{"formula": "Ti5NbIr2", "sg": "P-4m2", "xc": "DFT (r2SCAN)", "mean Bader charge (Ti) [e]": 1.04, "mean Bader charge (Nb) [e]": 0.38, "mean Bader charge (Ir) [e]": -2.79}